Relaxed structures from a DFT study of GeTe (R3m); polar rhombohedral structure, in tension along [10-1-1]

They can include metastable forms, forms that only their symmetry keeps from distorting, and reference structures, such as a clean host or a free molecule. Many lattices were held, and may come from another functional.

The crystal (GeTe), relaxed in r2SCAN with its tensile strain held at 1% and its other strains free:
{"group": "Cm", "cell": {"a": 7.241, "b": 4.19, "c": 4.421, "beta": 122.67}, "sites": [["Ge", "2a", 0.2695, 0.5, 0.3059], ["Te", "2a", 0.2305, 0, 0.6941]]}

The crystal (GeTe), relaxed in r2SCAN with its tensile strain held at 2.5% and its other strains free:
{"group": "Cm", "cell": {"a": 7.22, "b": 4.188, "c": 4.441, "beta": 121.74}, "sites": [["Ge", "2a", 0.2716, 0.5, 0.3084], ["Te", "2a", 0.2284, 0, 0.6916]]}

The crystal (GeTe), relaxed in r2SCAN with its tensile strain held at 5% and its other strains free:
{"group": "Cm", "cell": {"a": 7.19, "b": 4.183, "c": 4.482, "beta": 120.27}, "sites": [["Ge", "2a", 0.275, 0.5, 0.313], ["Te", "2a", 0.225, 0, 0.687]]}

The crystal (GeTe), relaxed in r2SCAN with its tensile strain held at 7.5% and its other strains free:
{"group": "Cm", "cell": {"a": 7.155, "b": 4.175, "c": 4.543, "beta": 118.9}, "sites": [["Ge", "2a", 0.2775, 0.5, 0.3175], ["Te", "2a", 0.2225, 0, 0.6825]]}

The crystal (GeTe), relaxed in r2SCAN with its tensile strain held at 6.25% and its other strains free:
{"group": "Cm", "cell": {"a": 7.173, "b": 4.178, "c": 4.513, "beta": 119.59}, "sites": [["Ge", "2a", 0.2762, 0.5, 0.3154], ["Te", "2a", 0.2238, 0, 0.6846]]}

The crystal (GeTe), relaxed in r2SCAN with its tensile strain held at 5.63% and its other strains free:
{"group": "Cm", "cell": {"a": 7.181, "b": 4.181, "c": 4.5, "beta": 119.94}, "sites": [["Ge", "2a", 0.2756, 0.5, 0.3143], ["Te", "2a", 0.2244, 0, 0.6857]]}

The crystal (GeTe), relaxed in r2SCAN with its tensile strain held at 6.88% and its other strains free:
{"group": "Cm", "cell": {"a": 7.165, "b": 4.176, "c": 4.528, "beta": 119.24}, "sites": [["Ge", "2a", 0.2769, 0.5, 0.3165], ["Te", "2a", 0.2231, 0, 0.6835]]}

The crystal (GeTe), relaxed in r2SCAN with its tensile strain held at 10% and its other strains free:
{"group": "Cm", "cell": {"a": 7.121, "b": 4.163, "c": 4.603, "beta": 117.57}, "sites": [["Ge", "2a", 0.28, 0.5, 0.3217], ["Te", "2a", 0.22, 0, 0.6783]]}

The crystal (GeTe), relaxed in r2SCAN with its tensile strain held at 12.5% and its other strains free:
{"group": "Cm", "cell": {"a": 7.082, "b": 4.146, "c": 4.673, "beta": 116.29}, "sites": [["Ge", "2a", 0.282, 0.5, 0.3253], ["Te", "2a", 0.218, 0, 0.6747]]}

The crystal (GeTe), relaxed in r2SCAN with its tensile strain held at 8.75% and its other strains free:
{"group": "Cm", "cell": {"a": 7.14, "b": 4.169, "c": 4.568, "beta": 118.21}, "sites": [["Ge", "2a", 0.2788, 0.5, 0.3195], ["Te", "2a", 0.2212, 0, 0.6805]]}

The crystal (GeTe), relaxed in PBEsol with its tensile strain held at 1% and its other strains free:
{"group": "Cm", "cell": {"a": 7.2, "b": 4.163, "c": 4.242, "beta": 124.01}, "sites": [["Ge", "2a", 0.263, 0.5, 0.2859], ["Te", "2a", 0.237, 0, 0.7141]]}

The crystal (GeTe), relaxed in PBEsol with its tensile strain held at 2.5% and its other strains free:
{"group": "Cm", "cell": {"a": 7.185, "b": 4.163, "c": 4.254, "beta": 123.07}, "sites": [["Ge", "2a", 0.266, 0.5, 0.2893], ["Te", "2a", 0.234, 0, 0.7107]]}

The crystal (GeTe), relaxed in PBEsol with its tensile strain held at 5% and its other strains free:
{"group": "Cm", "cell": {"a": 7.166, "b": 4.16, "c": 4.276, "beta": 121.54}, "sites": [["Ge", "2a", 0.2704, 0.5, 0.2946], ["Te", "2a", 0.2296, 0, 0.7054]]}

The crystal (GeTe), relaxed in PBEsol with its tensile strain held at 7.5% and its other strains free:
{"group": "Cm", "cell": {"a": 7.15, "b": 4.158, "c": 4.297, "beta": 120.03}, "sites": [["Ge", "2a", 0.2743, 0.5, 0.2994], ["Te", "2a", 0.2257, 0, 0.7006]]}

The crystal (GeTe), relaxed in PBEsol with its tensile strain held at 10% and its other strains free:
{"group": "Cm", "cell": {"a": 7.136, "b": 4.154, "c": 4.319, "beta": 118.53}, "sites": [["Ge", "2a", 0.2779, 0.5, 0.3037], ["Te", "2a", 0.2221, 0, 0.6963]]}

The crystal (GeTe), relaxed in PBEsol with its tensile strain held at 15% and its other strains free:
{"group": "Cm", "cell": {"a": 7.096, "b": 4.135, "c": 4.361, "beta": 115.44}, "sites": [["Ge", "2a", 0.2843, 0.5, 0.3108], ["Te", "2a", 0.2157, 0, 0.6892]]}

The crystal (GeTe), relaxed in PBEsol with its tensile strain held at 12.5% and its other strains free:
{"group": "Cm", "cell": {"a": 7.118, "b": 4.145, "c": 4.34, "beta": 117.0}, "sites": [["Ge", "2a", 0.2813, 0.5, 0.3075], ["Te", "2a", 0.2187, 0, 0.6925]]}

The crystal (GeTe), relaxed in RPBE with its tensile strain held at 1% and its other strains free:
{"group": "Cm", "cell": {"a": 7.366, "b": 4.257, "c": 4.53, "beta": 122.44}, "sites": [["Ge", "2a", 0.2704, 0.5, 0.3085], ["Te", "2a", 0.2296, 0, 0.6915]]}

The crystal (GeTe), relaxed in RPBE with its tensile strain held at 2.5% and its other strains free:
{"group": "Cm", "cell": {"a": 7.351, "b": 4.256, "c": 4.554, "beta": 121.56}, "sites": [["Ge", "2a", 0.2726, 0.5, 0.3113], ["Te", "2a", 0.2274, 0, 0.6887]]}

The crystal (GeTe), relaxed in RPBE with its tensile strain held at 5% and its other strains free:
{"group": "Cm", "cell": {"a": 7.327, "b": 4.252, "c": 4.591, "beta": 120.09}, "sites": [["Ge", "2a", 0.2761, 0.5, 0.3158], ["Te", "2a", 0.2239, 0, 0.6842]]}

The crystal (GeTe), relaxed in RPBE with its tensile strain held at 10% and its other strains free:
{"group": "Cm", "cell": {"a": 7.269, "b": 4.228, "c": 4.737, "beta": 117.62}, "sites": [["Ge", "2a", 0.2807, 0.5, 0.3247], ["Te", "2a", 0.2193, 0, 0.6753]]}

The crystal (GeTe), relaxed in RPBE with its tensile strain held at 6.25% and its other strains free:
{"group": "Cm", "cell": {"a": 7.313, "b": 4.248, "c": 4.622, "beta": 119.43}, "sites": [["Ge", "2a", 0.2774, 0.5, 0.318], ["Te", "2a", 0.2226, 0, 0.682]]}

The crystal (GeTe), relaxed in RPBE with its tensile strain held at 8.75% and its other strains free:
{"group": "Cm", "cell": {"a": 7.284, "b": 4.236, "c": 4.686, "beta": 118.12}, "sites": [["Ge", "2a", 0.28, 0.5, 0.3223], ["Te", "2a", 0.22, 0, 0.6777]]}

The crystal (GeTe), relaxed in RPBE with its tensile strain held at 7.5% and its other strains free:
{"group": "Cm", "cell": {"a": 7.3, "b": 4.241, "c": 4.656, "beta": 118.8}, "sites": [["Ge", "2a", 0.2786, 0.5, 0.3203], ["Te", "2a", 0.2214, 0, 0.6797]]}
